Calculated properties

compound  symmetry  system  functional  remark  result
CHCCHCCHC* dissociation into CHCCHCCH* and C* on Rh(100)  -  -  harmonic transition-state theory on RPBE//rev-vdW-DF2  the barrier may be too low, as DFT didn't follow the whole path  log10 of the forward rate constant in s⁻¹ (200 °C) 2.5; log10 of the forward rate constant in s⁻¹ (300 °C) 4.4; log10 of the forward rate constant in s⁻¹ (400 °C) 5.7; log10 of the backward rate constant in s⁻¹ (300 °C, per site at unit coverages) 1.9
C2H2 on Si(111) whose top Si atoms each carry one H  -  molecular adsorbate, areal density 0.87 nm⁻²  rev-vdW-DF2//r²SCAN+rVV10  not checked against measurements  adsorption energy (negative if bound) -0.12 eV
H2O2* dissociation to OOH* + H* on CO/Ir(111) with 7.8 CO species/nm²  -  lateral cell area: 1.03 nm²  r²SCAN+rVV10//rev-vdW-DF2  the same calculation in rev-vdW-DF2 missed its lab check on clean surfaces' barriers; the layer rearranges into a higher form than its reference, and a lower one may exist; any barrier to entering the layer is left out  energy of the transition state relative to the gas-phase reactant 0.02 eV
a-SiO2 with 4.1 surface OH sites per nm²  -  band of the Si-O stretch of OH bonded to Si (the lower in wavenumber of 2 such; one mode per cell) at the reacting site after the step O-H* + O-Hf(OH)3* → (O)2Hf(OH)2* + H2O (earlier: HfCl4 binds at O-H and loses Cl as HCl, then H2O replaces the grafted group's Cl with OH, releasing HCl (three times)), A_cell = 1.5 nm²  rev-vdW-DF2  one small patch, and a learned potential made the glass; the product may have lower forms  mean length of the stretching bonds 1.608 Å
elementary step H2O* → OH* + H* on Cl-covered Mo(110) with 5.3 preadsorbed Cl atoms per nm²  -  lateral cell area: 1.12 nm²  harmonic transition-state theory on r²SCAN+rVV10//rev-vdW-DF2  the same calculation in rev-vdW-DF2 missed its lab check on clean surfaces' barriers; any barrier to entering the layer is left out  log10 of the reaction probability per collision from the gas (300 °C, if the layer doesn't block it) -2.8
amorphous In-Ga oxide (In:Ga = 1:5)  -  Ga atom (with a share of the trapped electrons; neighbours O at 1.86, 1.89 and 1.91 Å; nearest metal Ga at 2.38 Å; 1.63 Å from the defect) at an O vacancy holding one H (charge -1; as H on metal; the missing O was bonded to 1 In and 2 Ga; nearest metals Ga at 1.4 Å, Ga at 1.6 Å, In at 2.4 Å, Ga at 2.8 Å and Ga at 3.4 Å)  LAK ΔSCF on r²SCAN geometries  not checked against measurements; a learned potential made the glass; metals trap two of the electrons, and in HSE06 such forms are almost never as stable as charge +1; without the cell's charged background, about 0.2 eV higher per unit of positive charge  core-level Ga 2p binding-energy shift (relative to its element's mean in the defect-free film) -0.65 eV
monoclinic zirconium dioxide  -  complex of gallium on the zirconium site and silicon on the zirconium site, charge state -1  DFT (r2SCAN)  such values missed their lab check  initial-state O 1s binding-energy shift from the perfect crystal (one atom 6.0 Å from the defect's centre) -0.37 eV
RhSi (rhodium silicide)  Pnma  vacancy-mediated osmium diffusion, at a Rh lattice site with a paired Rh vacancy, cell axes ordered b < a < c  RPBE on r²SCAN geometries  not checked against measurements  solute-vacancy binding energy (positive if they attract) 0.20 eV
V_N–H complex near the Al2O3/GaN(0001) interface  -  1.5 Å inside GaN from interface 1, Al2O3/GaN on the (0001) Ga face  DFT (r2SCAN)  one site in one model; the defect moves or rebonds away from this site; includes a wider rearrangement of the stack; the passivant doesn't stay bonded at the defect; its depth differs with its charge; not checked against measurements  passivation reaction energy (negative if exothermic) exchanging atoms with H2 molecules (Fermi level at mid-gap of GaN) 0.25 eV
β-Si3N4(0001) with 6.0 NH2 and 6.0 NH per nm²  -  N atom (in a molecule with no bond to the surface; bonded to 2 C and Hf; accepting an H bond from N; one of 4 alike) of intact adsorbed Hf(NEtMe)4, coverage 0.67 per nm²  r²SCAN ΔSCF on r²SCAN+rVV10 geometries  not checked against measurements  core-level N 1s binding-energy shift (relative to N bonded to 2 C and Hf in gaseous Hf(NEtMe)4) -0.65 eV; initial-state part of the N 1s shift (relative to N bonded to 2 C and Hf in gaseous Hf(NEtMe)4) 0.13 eV; final-state (screening) part of the N 1s shift (relative to N bonded to 2 C and Hf in gaseous Hf(NEtMe)4) -0.78 eV
CH3C(ads) → CH2C(ads) + H(ads) on Al/Cu-terminated η2-CuAl(001) in the b < c < a axis setting  -  -  harmonic transition-state theory on rev-vdW-DF2  this method missed its lab check on barriers  log10 of the forward rate constant in s⁻¹ (200 °C) 0.0; log10 of the forward rate constant in s⁻¹ (300 °C) 2.1; log10 of the forward rate constant in s⁻¹ (400 °C) 3.6; log10 of the backward rate constant in s⁻¹ (300 °C, per site at unit coverages) 5.3
RuO4 on the bare (0001) facet of hexagonal La2O3  -  molecular adsorbate, areal density 0.83 nm⁻²  r²SCAN+rVV10  -  deformation energy of the surface 0.19 eV; deformation energy of the adsorbate 0.96 eV; interaction energy of the deformed adsorbate and surface -2.44 eV; nonlocal dispersion term of the adsorption energy -0.35 eV; zero-point energy change on adsorption 0.01 eV; highest harmonic wavenumber of the adsorbate 922 cm-1
anatase titanium dioxide  I41/amd  yttrium on the titanium site, μ_tot(q = 0) = 1 μB, μ_tot(q = -1) = 0 μB  DFT (r2SCAN)  the same atoms are lower as another defect  mass-weighted displacement ΔQ between the charge states (0/-1) 2.66 amu^½ Å; largest displacement of an atom between the charge states (0/-1) 0.21 Å
HfSiO4 (hafnium silicate)  I41/amd  scandium on the silicon site  DFT (r2SCAN)  the spin is unsure; this charge state isn't settled  local moment on the Sc atom (charge +2, in its PAW sphere) -0.01 μB
SiH2Cl2* on Si-terminated IrSi(011) (b < a < c) at a preadsorbed Si coverage of 7.6 nm⁻²  -  lateral cell area: 1.57 nm²  rev-vdW-DF2  this method missed its lab check on clean surfaces  adsorption energy (negative if bound) -0.44 eV
polar orthorhombic hafnia  Pca21  zirconium on the hafnium site, charge -1, spin 1/2, about C1 symmetry, nucleus: Zr with 7 O at 2.10 to 2.29 Å, part of the defect and with the most spin  hybrid DFT (HSE06)  hardly checked against measurements for such a metal; much of the isotropic part may be the PAW potential's error; the isotropic part is numerically unsure by about 3 MHz; the electron may be partly the host's own; the orbital term is left out, and may be large; the isotropic part lacks core polarization  isotropic ⁹¹Zr hyperfine coupling a 77.6 MHz